compound, system, functional, remark, result
amorphous oxide with a metal composition of In:Ga:Zn = 3:1:1, "In atom (bonded to 6 O at 2.14 to 2.28 Å), melt-quench model no. 2, without defects", r2SCAN, "such values missed their lab check, which had only other elements; a learned potential made the glass", ¹¹⁵In quadrupole coupling C_Q (eQV_zz/h) -176 MHz; η (EFG) 0.17
amorphous oxide with a metal composition of In:Ga:Zn = 2:1:2, "In atom (with a share of the trapped electrons; neighbours O at 2.16, 2.18, 2.32 and 2.36 Å; nearest metal In at 2.90 Å; 5.51 Å from the defect) at interstitial H (charge -1; as a hydroxyl; nearest metals In at 2.6 Å, In at 2.6 Å, Zn at 2.7 Å, Zn at 2.8 Å and Zn at 3.0 Å)", HSE06 on r2SCAN geometries, "such values missed their lab check, which had only other elements; a learned potential made the glass; it may ionize in a larger cell; metals trap two of the electrons, and in HSE06 such forms are almost never as stable as charge +1; includes a lasting rearrangement of the glass", ¹¹⁵In quadrupole coupling C_Q (eQV_zz/h) 171 MHz; η (EFG) 0.80
amorphous In-Ga-Zn oxide (In:Ga:Zn = 2:1:1), "In atom (bonded to 6 O; 3.99 Å from the defect) at an O vacancy holding two H (charge +2; as one H on metal and a hydroxyl; the missing O was bonded to 2 In and 2 Zn; nearest metals Zn at 1.9 Å, In at 2.2 Å, In at 2.2 Å, Zn at 2.6 Å and Zn at 3.5 Å)", r2SCAN, "such values missed their lab check, which had only other elements; a learned potential made the glass", ¹¹⁵In quadrupole coupling C_Q (eQV_zz/h) 235 MHz; η (EFG) 0.79
amorphous InZnO_x (In/Zn = 2/1), "In atom (bonded to 5 O; to 6 O without the defect; 2.36 Å from the defect) at an O vacancy holding one H (charge -1; as H on metal; the missing O was bonded to 3 In; nearest metals In at 1.5 Å, In at 2.1 Å, In at 2.4 Å, Zn at 2.4 Å and In at 3.6 Å)", HSE06 on r2SCAN geometries, "such values missed their lab check, which had only other elements; a learned potential made the glass; it may ionize in a larger cell; metals trap two of the electrons, and in HSE06 such forms are almost never as stable as charge +1; includes a lasting rearrangement of the glass", ¹¹⁵In quadrupole coupling C_Q (eQV_zz/h) -396 MHz
InGaZnO4 in the amorphous phase, "In atom (bonded to 5 O; 3.15 Å from the defect) at an O vacancy holding one H (charge +1; as H on metal; the missing O was bonded to 1 In, 1 Ga and 2 Zn; nearest metals Ga at 1.9 Å, Zn at 2.3 Å, Zn at 2.4 Å, In at 2.5 Å and Zn at 3.2 Å)", LAK on r2SCAN geometries, "such values missed their lab check, which had only other elements; a learned potential made the glass", ¹¹⁵In quadrupole coupling C_Q (eQV_zz/h) 312 MHz
amorphous oxide with a metal composition of In:Ga:Zn = 2:2:1, "In atom (bonded to 5 O at 2.09 to 2.24 Å), melt-quench model no. 8, without defects", LAK on r2SCAN geometries, "such values missed their lab check, which had only other elements; a learned potential made the glass", ¹¹⁵In quadrupole coupling C_Q (eQV_zz/h) 192 MHz
amorphous oxide with a metal composition of In:Ga:Zn = 10:1:1, "In atom (neighbours O at 1.98, 2.05, 2.08 and 2.10 Å; nearest metal Ga at 3.17 Å; 3.45 Å from the defect) at interstitial H (charge +1; as a hydroxyl; nearest metals In at 2.6 Å, In at 2.6 Å, Ga at 2.7 Å, In at 3.1 Å and Zn at 3.2 Å)", HSE06 on r2SCAN geometries, "such values missed their lab check, which had only other elements; a learned potential made the glass; the sign means little, as η is near 1", ¹¹⁵In quadrupole coupling C_Q (eQV_zz/h) 237 MHz; η (EFG) 0.98
amorphous In-Zn oxide (In:Zn = 1:2), "In atom (with a share of the trapped electrons; neighbours O at 2.14, 2.19, 2.31 and 2.33 Å; nearest metal Zn at 2.87 Å; 5.55 Å from the defect) at interstitial H (charge -1; as a hydroxyl; nearest metals Zn at 2.4 Å, Zn at 2.5 Å, In at 2.6 Å, In at 2.6 Å and In at 2.8 Å)", r2SCAN, "such values missed their lab check, which had only other elements; a learned potential made the glass; it may ionize in a larger cell; metals trap two of the electrons, and in HSE06 such forms are almost never as stable as charge +1; includes a lasting rearrangement of the glass", ¹¹⁵In quadrupole coupling C_Q (eQV_zz/h) 209 MHz; η (EFG) 0.31
amorphous In-Zn oxide (In:Zn = 1:5), "In atom (bonded to 5 O; 2.84 Å from the defect) at interstitial H (charge -1; as H on metal; nearest metals Zn at 1.6 Å, Zn at 1.7 Å, Zn at 2.7 Å, Zn at 2.8 Å and In at 2.8 Å)", r2SCAN, "such values missed their lab check, which had only other elements; a learned potential made the glass; usually not the lowest form at this charge", ¹¹⁵In quadrupole coupling C_Q (eQV_zz/h) -115 MHz; η (EFG) 0.68
amorphous oxide with a metal composition of In:Ga:Zn = 5:1:6, "In atom (bonded to 5 O; 3.23 Å from the defect) at interstitial H (charge -1; as a hydroxyl; nearest metals Zn at 2.4 Å, Ga at 2.5 Å, Zn at 2.6 Å, In at 2.8 Å and In at 3.0 Å)", LAK on r2SCAN geometries, "such values missed their lab check, which had only other elements; a learned potential made the glass; it may ionize in a larger cell; metals trap two of the electrons, and in HSE06 such forms are almost never as stable as charge +1", ¹¹⁵In quadrupole coupling C_Q (eQV_zz/h) -134 MHz
amorphous oxide with a metal composition of In:Ga:Zn = 2:3:1, "In atom (bonded to 6 O; 2.54 Å from the defect) at interstitial H (charge -1; as a hydroxyl; nearest metals Ga at 2.5 Å, In at 2.5 Å, Ga at 2.6 Å, Ga at 3.0 Å and Ga at 3.0 Å)", HSE06 on r2SCAN geometries, "such values missed their lab check, which had only other elements; a learned potential made the glass; it may ionize in a larger cell; metals trap two of the electrons, and in HSE06 such forms are almost never as stable as charge +1", ¹¹⁵In quadrupole coupling C_Q (eQV_zz/h) 239 MHz
amorphous oxide with a metal composition of In:Ga:Zn = 1:2:1, "In atom (bonded to 5 O at 2.05 to 2.48 Å), melt-quench model no. 1, without defects", r2SCAN with semicore states, "such values missed their lab check, which had only other elements; a learned potential made the glass", ¹¹⁵In quadrupole coupling C_Q (eQV_zz/h) 209 MHz